With LDA, we obtain for ZrO2 in the centrosymmetric, antipolar orthorhombic Pbca structure (lattice-matched to the polar phase's (001) plane under +3% biaxial strain, in its own preferred orientation by energy) (remark: not checked against measurements) a ΔE relative to the polar Pca2_1 film of -26.8 meV per formula unit. Calculations on zinc- and zirconium-codoped wurtzite AlN, with 16.7% and 16.7% of cation sites occupied, respectively ((0001) monodomain film, in-plane biaxial strain 0%, a single quasi-random Al32Zn8Zr8N48 configuration) with PBEsol (remark: not checked against measurements) yield a C11 of 296 GPa, a C12 of 140 GPa, a C13 of 122 GPa, a C33 of 242 GPa and a C44 of 85 GPa. Calculations on the barium iridium phosphide BaIrP in P213 (at the r2SCAN equilibrium geometry) with r²SCAN yield a ballistic-limit conductance per cross-sectional area, current crossing the (001) plane of 0.190 ×10¹⁵ S/m², a ballistic-limit conductance per cross-sectional area, current crossing the (110) plane of 0.196 ×10¹⁵ S/m² and a ballistic-limit conductance per cross-sectional area, current crossing the (111) plane of 0.205 ×10¹⁵ S/m². Calculations on an O atom (neighbours Ga at 1.85 Å (which has 4 O), Zn at 1.93 Å (3 O), Zn at 2.23 Å (4 O), In at 2.37 Å (5 O); 3.3 Å from the defect) at an O vacancy (charge +1; the missing O was bonded to 4 Zn; nearest metals Zn at 1.9 Å, Zn at 1.9 Å, Zn at 2.7 Å, Zn at 2.7 Å and Zn at 3.4 Å) in amorphous multicomponent oxide with In, Ga and Zn cations in a mole ratio of 1:1:4 with LAK on r²SCAN geometries (remark: not checked against measurements; a learned potential made the glass; it may ionize in a larger cell; this form is never the stable one in HSE06) yield a Fermi contact coupling A_iso of ¹⁷O of -32.4 MHz, a smallest-magnitude ¹⁷O A-tensor principal component of -24.3 MHz, an intermediate-magnitude ¹⁷O A-tensor principal component of -24.8 MHz and a principal value of A(¹⁷O) with the largest magnitude of -48.1 MHz. Calculations on RuO4 adsorbed on Ru(0001), with a full layer of H in fcc hollows (coverage 0.99 per nm², intact) with r²SCAN+rVV10 (remark: at best metastable, as a reacted form is lower in r2SCAN+rVV10) yield a shortest interfacial O-Ru bond, adsorbate O to substrate Ru of 2.18 angstrom and a largest change in Ru-O bond length on adsorption of 0.095 angstrom. With PBEsol on rescaled r²SCAN geometries, we obtain for argon trapped by the nickel vacancy in intermetallic NiAl in Pm-3m (Ar with 8 Al and 6 Ni neighbors, including vacancy formation, chemical potentials from gaseous Ar and pure Ni) (remark: not checked against measurements) a solution energy without ZPE correction of 7.81 eV and a ZPE-corrected solution energy (ZPE from r2SCAN) of 7.84 eV. With RPBE on r²SCAN+rVV10 geometries, we obtain for a lone Re atom on free-standing defective graphene with a two-atom vacancy (remark: the same calculation in r2SCAN+rVV10 missed its lab check) a most favourable site energy, adatom on the perfect sheet taken as zero of -7.38 eV and a ΔETS for passing through the sheet (ref. adatom on pristine sheet) of -5.64 eV. With r²SCAN+rVV10, we obtain for Ru(EtCp)2 adsorbed on amorphous Si3N4 with 4.3 NH2 and 4.3 NH per nm² (molecularly adsorbed at 0.86 per nm²) (remark: one small patch, and a learned potential made the glass; the surface is metastable, as it has a lower form) an adsorbate net charge from Bader analysis of -0.02 e and a change in vacuum level on adsorption of 0.08 eV.